An In atom (neighbours O at 2.03, 2.14, 2.14 and 2.27 Å; H at 1.87 Å; nearest metal Zn at 3.19 Å; 1.87 Å from the defect) at an O vacancy holding one H (charge 0; as H on metal; the missing O was bonded to 2 In and 1 Zn; nearest metals Zn at 1.9 Å, In at 2.2 Å, In at 2.2 Å, In at 3.2 Å and Zn at 3.2 Å) in amorphous InGaZnO4 of low density (5.53 g/cm³) was studied in r²SCAN (remark: not checked against measurements; a learned potential made the glass; it may ionize in a larger cell; this method's Ga and In couplings were 30 to 70% too small in two measured radicals; the isotropic part lacks core polarization; this form is never the stable one in HSE06), where its ¹¹⁵In isotropic hyperfine coupling constant equals 150 MHz, its principal value of A(¹¹⁵In) with the smallest magnitude equals 140 MHz, its ¹¹⁵In A-tensor principal value (middle by absolute value) equals 140 MHz and its ¹¹⁵In hyperfine coupling tensor principal component (largest in magnitude) equals 171 MHz.